Calculated properties

Q: What does DFT (r2SCAN) give for near-interfacial V_O defect containing 2 added F atoms, m-HfO₂(001) on a-SiO₂ (distance to interface 2 = 0.8 Å, in m-HfO₂) (remark: one site in one model; not checked against measurements)?
A: The binding energy (positive if bound) relative to 2 separate atoms of interstitial F 3.4 Å into the monoclinic HfO2 (Fermi level at the CBM of monoclinic HfO2) is 3.13 eV.

Q: What does hybrid DFT (HSE06) give for Zr on Hf's site next to Zr on Hf's site in HfO2 in Pca21 (charge -1, spin 1/2, about C1 symmetry, nucleus: Hf with 7 O at 2.06 to 2.23 Å, 3.51 Å from the atom with the most spin) (remark: hardly checked against measurements for such a metal; the electron may be partly the host's own; the isotropic part lacks core polarization)?
A: The principal ¹⁷⁷Hf hyperfine value (smallest in size) is 25.8 MHz, the principal ¹⁷⁷Hf hyperfine value (middle in size) is 27.5 MHz and the principal ¹⁷⁷Hf hyperfine value (largest in size) is 28.3 MHz.

Q: What does DFT (r2SCAN) give for a Bi dopant on a Ti site (BiTi) in anatase TiO₂ in I4₁/amd, no. 141 (overall spin moment 0 μB when the defect charge is +1, 1 μB when it is 0) (remark: one charge is never the lowest (negative U); such energies were too low in their lab check)?
A: The vertical photoionization energy (electron release from charge 0) is 1.28 eV.

Task: estimate the rev-vdW-DF2 result for the reaction Hf(CH3O)(MeCp)2(CH3)(g) + 1/2 Si2H6(g) → HfSi(s) + 2 cyclo[C(CH2)CHCHCHCH](g) + HCHO(g) + 5/2 H2(g) + CH4(g) (remark: this method missed its lab check, putting depositions too far uphill).
Answer: electronic reaction energy 4.85 eV, reaction free energy with each gas at 1 bar (200 °C) 1.18 eV, reaction free energy with each gas at 1 bar (300 °C) 0.52 eV and reaction free energy with each gas at 1 bar (400 °C) -0.14 eV

Task: estimate the DFT (PBEsol) result for an In adatom on Re(0001) (remark: the same calculation in r2SCAN+rVV10 missed its lab check on barriers).
Answer: hopping diffusion barrier in the easiest direction 0.098 eV

Q: What does RPBE on rescaled r2SCAN geometries give for the V_C–F complex in cubic VC in Fm3̄m, no. 225 (remark: not checked against measurements; run without spin, though r2SCAN would give the crystal moments)?
A: The log10 of the vacancies per host atom needed to trap half of the F (100 °C) is -29.9, the log10 of the vacancies per host atom needed to trap half of the F (400 °C) is -16.4 and the log10 of the vacancies per host atom needed to trap half of the F (800 °C) is -10.1.

Task: estimate the DFT (r2SCAN) result for an O atom (bonded to 1 In and 3 Zn; 3.21 Å from the defect) at interstitial H (charge -1; as a hydroxyl; nearest metals Zn at 2.5 Å, Zn at 2.5 Å, Zn at 2.5 Å, Zn at 2.6 Å and Zn at 3.1 Å) in amorphous ternary oxide containing indium and zinc in a mole ratio of 1 to 5 (remark: not checked against measurements; a learned potential made the glass; it may ionize in a larger cell; metals trap two of the electrons, and in HSE06 such forms are almost never as stable as charge +1; without the cell's charged background, about 0.2 eV higher per unit of positive charge; with the core hole its sign may differ).
Answer: initial-state O 1s binding-energy shift (relative to its element's mean in the defect-free film) 0.55 eV and initial-state O 1s binding-energy shift (relative to the same atom without the defect) 0.10 eV

Task: estimate the DFT (r2SCAN) result for Ga on Al's site next to interstitial H in α-Al2O3 in R-3c (net spin 0 μB at charge -1 and 1 μB at charge -2) (remark: such values missed their lab check).
Answer: relaxation energy (charge -1, from the geometry of charge -2) 1.67 eV, Huang Rhys factor (charge -1, from the geometry of charge -2) 29, effective phonon energy (charge -1, along the -1/-2 configuration coordinate) 49 meV, effective phonon energy (charge -2, along the -1/-2 configuration coordinate) 46 meV and emission width at 0 K (hole capture at charge -2) 0.72 eV

Task: estimate the transition-state theory on RPBE//r2SCAN+rVV10 result for the ligand transfer F* + BBr3 → Br* + BFBr2, which hands Br to a top Si atom (originally bonded to 3 O and 1 F) on amorphous SiO₂ with 4.1 F/nm² (in-plane supercell area: 1.45 nm2) (remark: r2SCAN+rVV10 missed its lab check on barriers; one patch of a glass that a learned potential made; the surface is metastable, as it has a lower form).
Answer: log10 of the rate of crossing the barrier in s⁻¹ (from the gas at 1 Torr, per free site, 150 °C) -22.1, log10 of the rate of crossing the barrier in s⁻¹ (from the gas at 1 Torr, per free site, 250 °C) -17.8 and log10 of the rate of crossing the barrier in s⁻¹ (from the gas at 1 Torr, per free site, 350 °C) -14.9

Q: What does rev-vdW-DF2 give for the reaction SiH3CH3* → SiH2CH3* + H* on Si-terminated tetragonal MoSi2(112) precovered with 3.6 (Cp) per nm² (periodic surface cell of 1.65 square nanometres) (remark: this method missed its lab check on clean surfaces' barriers; the layer rearranges into a higher form than its reference, and a lower one may exist; the search may have missed a lower arrangement of the layer; the clean surface's cell may differ in width; it binds differently on the clean surface)?
A: The energy of the transition state less that on the clean surface, both relative to the gas is 0.73 eV.

Q: What does hybrid DFT (HSE06) give for O_i defect in amorphous In-Zn oxide, cation ratio In:Zn = 1:3 (site whose q = 0 relaxed structure is a peroxide, cation distances 1.98 Å (Zn) and 2.00 Å (Zn) for one O, 1.99 Å (Zn) and 2.14 Å (In) for the other) (remark: a learned potential made the glass; not checked against measurements, and a related check on crystals missed; a single hole may be bound too weakly; one site in one model; includes a lasting rearrangement of the glass)?
A: The effective correlation energy U is -1.06 eV.

Q: What does PBE0-D3(BJ) on r2SCAN+rVV10 geometries give for one He atom in amorphous phase of MgAl₂O₄ (at one cell's bottleneck, in a ring of 3 Al, 1 Mg and 4 O atoms, centred 1.67 Å from the nearest atom of the undisturbed glass, closest contact He to Al 2.06 Å) (remark: not checked against measurements; a learned potential made the glass)?
A: The barrier to permeation (highest point of the easiest path through the glass, relative to the free gas) is 1.39 eV and the barrier to diffusion (highest point of the easiest path through the glass, relative to the lowest site) is 1.21 eV.

Task: estimate the DFT (r2SCAN) result for the Ge–Si complex (GeY–SiY) in bixbyite Y₂O₃ (q = 0, sites: Y (6 O at 2.25–2.33 Å) and Y (6 O at 2.28 Å)) (remark: such values missed their lab check, which had only other elements).
Answer: initial-state Y 3d binding-energy shift from the perfect crystal (one atom 2.8 Å from the defect's centre) 0.13 eV, initial-state Y 3d binding-energy shift from the perfect crystal (one atom 3.5 Å from the defect's centre) 0.43 eV, initial-state Y 3d binding-energy shift from the perfect crystal (one atom 4.7 Å from the defect's centre) -0.04 eV, initial-state Y 3d binding-energy shift from the perfect crystal (one atom 4.9 Å from the defect's centre) -0.08 eV, initial-state Y 3d binding-energy shift from the perfect crystal (one atom 5.1 Å from the defect's centre) 0.48 eV and initial-state Y 3d binding-energy shift from the perfect crystal (one atom 5.4 Å from the defect's centre) -0.02 eV

Q: What does PBEsol on HSE06 geometries give for interstitial Ir in wurtzite GaN in P63mc (charge +2, spin 1/2, about Cs symmetry, nucleus: N with 1 Ir at 1.74 Å and 2 Ga at 1.90 to 2.12 Å, 1.74 Å from the atom with the most spin) (remark: this charge is never the stable one)?
A: The isotropic ¹⁴N hyperfine coupling a is 8.20 MHz, the axial ¹⁴N hyperfine coupling b (A∥ = a + 2b) is 14.6 MHz and the net spin on the atom (in its Voronoi cell) is 0.292 electrons.

Task: estimate the DFT (r2SCAN) result for interstitial Be in amorphous W₄N (initially placed in the largest voids and relaxed, averaged over sites) (remark: this method missed its lab check; a learned potential made the glass; the glass settled further at some sites; single hops understate the barrier to diffusion).
Answer: barrier of the easiest single hop 1.22 eV and solution energy at the easiest hop's saddle (against bulk Be) 0.85 eV

Q: What does DFT (r2SCAN) give for an O atom (bonded to 1 Ga and 2 Zn; 2.86 Å from the defect) at an O vacancy holding two H (charge +2; as one H on metal and a hydroxyl; the missing O was bonded to 4 Zn; nearest metals Zn at 1.9 Å, Zn at 1.9 Å, Zn at 2.3 Å, Zn at 2.9 Å and Zn at 3.1 Å) in amorphous ternary oxide containing gallium and zinc in a mole ratio of 1 to 5 (remark: not checked against measurements; a learned potential made the glass; without the cell's charged background, about 0.2 eV higher per unit of positive charge; with the core hole its sign may differ)?
A: The initial-state O 1s binding-energy shift (relative to its element's mean in the defect-free film) is -0.04 eV and the initial-state O 1s binding-energy shift (relative to the same atom without the defect) is 0.21 eV.

Task: estimate the r2SCAN + T-matrix and Boltzmann transport result for Na on Ga's site in ZnInGaO4 in R3m (ordered model, charge -2, no free-carrier scattering, 1e20 defects/cm³) (remark: this method missed its lab check on dopants that give free carriers; the defect's scattering is probably a little low; the real, disordered material conducts heat much less well).
Answer: mean phonon-defect scattering rate (1.5 THz) 2.4 ns⁻¹

Q: What does r2SCAN+rVV10 give for a free-standing (0001) film of 6 cation layers cut from wurtzite (P63mc) ZnO (2×2 cell, with 1 × (O²⁻ added on the positive face and O²⁻ taken off on the negative face) per 36 Å² cell) (remark: not checked against measurements; unsure, as the film's gap is nearly or fully closed in r2SCAN+rVV10)?
A: The surface energy (mean of both faces) is 1.78 J/m2, the energy relative to the bulk wurtzite (P63mc) phase is 334.6 meV per cation and the vacuum level at the polarization's positive face minus that at its negative face is 0.12 eV.

Q: What does HSE06 on r2SCAN geometries give for an O atom (neighbours Ga at 1.77 Å (which has 4 O), Zn at 1.89 Å (3 O), Zn at 1.97 Å (4 O); 2.94 Å from the defect) at an O vacancy (charge +2; the missing O was bonded to 3 Ga; nearest metals Ga at 2.3 Å, Ga at 2.3 Å, Ga at 2.9 Å, Zn at 3.0 Å and Ga at 3.0 Å) in non-crystalline In–Ga–Zn oxide with [In]:[Ga]:[Zn] = 1:4:1 (remark: such values missed their lab check; a learned potential made the glass; includes a lasting rearrangement of the glass)?
A: The quadrupole coupling C_Q of ¹⁷O is 4.98 MHz and the field-gradient asymmetry η is 0.73.

Task: estimate the RPBE//rev-vdW-DF2 result for the reaction Si₂H₆* → 2 SiH₃* on Si-terminated CoSi₂(111) precovered with 9.9 Cl per nm² (periodic surface cell of 1.12 square nanometres) (remark: the layer has a lower arrangement that the search missed; the surface itself rearranges; the layer rearranges into a higher form than its reference, and a lower one may exist; may include a further rebuilding of the surface; no saddle, and the path may rise further).
Answer: energy of the proposed path's top relative to the gas-phase reactant 5.04 eV

Q: What does HISS give for a V_N–F complex near the Si₃N₄/polar GaN interface (Si₃N₄/GaN interface 1, gallium-polar (0001) orientation of the GaN, 1.4 Å into the GaN) (remark: one site in one model; a lower state of another sort isn't counted; not checked against measurements)?
A: The binding energy (positive if bound) relative to a free F atom (Fermi level at the CBM of GaN) is 4.28 eV.

Task: estimate the PBE0-D3(BJ)//ωB97X-D3(BJ) result for the post-reactive complex in the gas-phase abstraction reaction of Ti(CH₃)Cl₃ with OH to give Ti(CH₂)Cl₃ and H₂O (multiplicity: doublet) (remark: not checked against measurements).
Answer: enthalpy at 298 K relative to the separated reactants -111.2 kJ/mol

Q: What does B3LYP-D4/C-PCM give for the second intermediate in the aqueous cleavage of the Si-N bond of SiF2-NH in the ring SiF2NH(SiH2NH) (a cluster model of silicon nitride) by HF with H3O⁺ (3 further explicit waters, etchant at 1 mol/L, its parts already together, associative path; at this point: adduct)?
A: The Si-N distance (bond to the leaving group) is 1.998 Å.

Q: What does DFT (r2SCAN) give for a Sb dopant on an Al site (SbAl) in cubic Mo₃Al in Pm3̄n, no. 223?
A: The Bader charge of Sb is -0.60 e, the magnetic moment of Sb is 0 μB, the relaxation volume is 5.7 Å³ and the shortest Sb-Mo distance is 2.82 Å.